Compound & Case & Theory & Remark & Result \\
\hline
α-cristobalite SiO2(101) with 4.9 single silanols per nm² & band of the O-H stretch of OH bonded to Hf and Si (one mode per cell) at the reacting site before the step Hf-O-H* + SiH3(NiPr2) → Hf-O-SiH3* + HNiPr2 (earlier: HfCl4 binds at O-H and loses Cl as HCl, then H2O replaces the grafted group's Cl with OH, releasing HCl (three times)), 1.6 nm² cell & rev-vdW-DF2 & not checked against measurements & IR band intensity per simulation cell (electric field along the surface normal) 14 km/mol \\
Si(100)-(2×1):H with one H bonded to each Si of every dimer & band of the wag of CH2 bonded to two C (one mode per cell) at the reacting site after the step Si-H* + Si(nPr)Cl3 → Si-Si(nPr)Cl2* + HCl, computational cell 1.2 nm² in area & rev-vdW-DF2 & not checked against measurements; the product may have lower forms & IR band intensity per simulation cell (electric field along the surface normal) 0.6 km/mol \\
hydroxylated monoclinic HfO2(-111), with 2.3 terminal OH and 2.3 bridging OH per nm² & band of the bend of OH bonded to two Hf (the higher in wavenumber of 2 such; one mode per cell) at the reacting site before the step OH* + aniline → NHPh* + H2O, 1.3 nm² cell & DFT-PBEsol & not checked against measurements & IR band intensity per simulation cell (electric field along the surface normal) 0.0 km/mol \\
β-Si$_{3}$N$_{4}$(0001) covered with NH$_{2}$ (6.0 nm⁻²) and NH (6.0 nm⁻²) & band of the scissor of NH2 bonded to Mo and Si (one mode per cell) at the reacting site after the step Mo(CO)6 → Mo(CO)5* + CO, computational cell 1.5 nm² in area & r2SCAN+rVV10 & not checked against measurements; the product may have lower forms & IR band intensity per simulation cell (electric field along the surface normal) 0.9 km/mol \\
otherwise hydrogen-saturated 2×1 germanium (001) surface & band of the umbrella of GeH3 bonded to Ge (one mode per cell) at the reacting site before the step GeH3* → GeH* + H2(g) (at the two atoms of one dimer (Ge-GeH3 and Ge-H)), computational cell 2.6 nm² in area & DFT-PBEsol & not checked against measurements; rough, from few k-points & integrated IR absorption intensity per cell, summed over both in-plane polarisations 140 km/mol \\
otherwise H-covered Si0.5Ge0.5(001)-2×1 & band of the antisymmetric deformation of SiH3 bonded to Si (4 modes per cell) at the reacting site after the step Si2H6(g) → SiH3* + SiH3* (at the two atoms of one dimer (bare Si and bare Si)), 2.5 nm² cell & DFT-PBEsol & not checked against measurements; the product may have lower forms; rough, from few k-points & integrated IR absorption intensity per cell, summed over both in-plane polarisations 250 km/mol \\